compound	symmetry	method	formation energy [eV/atom]
CaCr₂CGe	Cmcm	PBE	-0.05
Rb₂SnBrClI₄	I4mm	PBEsol	-1.18